DFT results

cubic SiO2 (I-43m, No. 217) by DFT (r2SCAN) -> electronic permittivity 1.88, lowest optical vibration at Γ 89 cm⁻¹, highest vibration at Γ, with the longitudinal shift 1230 cm⁻¹, mean frequency of the polar vibrations 552 cm⁻¹; vs expt.: SiO2 (amorphous): electronic permittivity 2.13
rhombohedral BaHf(BO3)2 (R-3, No. 148) by DFT (r2SCAN) -> electronic permittivity 3.19, lowest optical vibration at Γ 76 cm⁻¹, highest vibration at Γ, with the longitudinal shift 1406 cm⁻¹
triclinic Ca10Cr4O17(PO4)2 (P1, No. 1) by PBEsol+U -> electronic permittivity 3.91, lowest optical vibration 45 cm⁻¹, highest vibration at Γ, with the longitudinal shift 1075 cm⁻¹, polar coupling factor 1/ε∞ − 1/ε0 0.190
orthorhombic Zn4Te3S (Pmc21, No. 26) by r2SCANh -> electronic permittivity 6.83, lowest optical vibration at Γ 46 cm⁻¹, highest vibration at Γ, with the longitudinal shift 300 cm⁻¹
tetragonal Ga2MoO6 (P42/mnm, No. 136) by DFT (r2SCAN) -> electronic permittivity 5.99, lowest optical vibration at Γ 25 cm⁻¹, highest vibration at Γ, with the longitudinal shift 842 cm⁻¹, mean frequency of the polar vibrations 48 cm⁻¹
K2Hf3O6(O2) (P21/m) by r2SCAN0 -> electronic permittivity 3.06, lowest optical vibration at Γ 64 cm⁻¹, highest vibration at Γ, with the longitudinal shift 1012 cm⁻¹
Na4CaFe3(PO4)4 (P-1) by HSE06, on the structure from r2SCAN+U -> electronic permittivity 2.77
CsLuGeO4 (Pna21) by r2SCANh -> electronic permittivity 2.65, lowest optical vibration at Γ -59 cm⁻¹, highest vibration at Γ, with the longitudinal shift 933 cm⁻¹
BaRe2O8 (Fddd) by DFT (r2SCAN) -> electronic permittivity 3.01, lowest optical vibration at Γ 4 cm⁻¹, highest vibration at Γ, with the longitudinal shift 1013 cm⁻¹
orthorhombic CdZn2TeIBr3 (Imm2, No. 44) by DFT (r2SCAN) -> electronic permittivity 4.13, lowest optical vibration at Γ 16 cm⁻¹, highest vibration at Γ, with the longitudinal shift 215 cm⁻¹
rhombohedral Sc2(CN2)3 (R-3c, No. 167) by DFT (r2SCAN) -> electronic permittivity 4.32, lowest optical vibration 74 cm⁻¹, highest vibration at Γ, with the longitudinal shift 2279 cm⁻¹, polar coupling factor 1/ε∞ − 1/ε0 0.142
monoclinic V2Mo2O11 (C2/m, No. 12) by r2SCAN+U -> electronic permittivity 5.70, lowest optical vibration -157 cm⁻¹, highest vibration at Γ, with the longitudinal shift 1077 cm⁻¹, largest principal refractive index 2.59, largest principal Born charge of Mo 11.51 e